Computed values

According to r2SCAN, K3Ir2H9 (P63/mmc) has a heat of formation of -0.40 eV per atom. According to r2SCAN, NdCu2Al (P63/mmc) has a ρ_calc of 6.54 g/cm3, a formation energy with respect to competing phases of 24 meV per atom and a DOS(E_F) of 0.77 per eV per atom. At the r2SCAN level, Sr4Fe3O10 (I4/mmm) shows a volume of 12.0 Å³/atom. According to r2SCAN+rVV10, Ba2MgP2 (Cmc21) has a shear modulus of elasticity of 25 GPa and a Young's modulus of 63 GPa. At the HSE06, without spin-orbit coupling level, wurtz-stannite Cu2ZnSiS4 shows a calculated band-gap energy (E_g) in the PV cell of 2.72 eV. In the lab, it shows a band gap of 2.99 eV (wurtz-stannite, indirect, E perpendicular to c, extrapolated to 0 K). At the HSE06 level, Li2CuSb (F-43m) shows a calculated band gap of 0.94 eV. At the r2SCAN level, Zr2Ta3Ge4 (Pnma) shows a bulk modulus of 174 GPa. According to r2SCAN, CaCo2Ni3 (Cmmm) has a volume of 13.7 Å³/atom.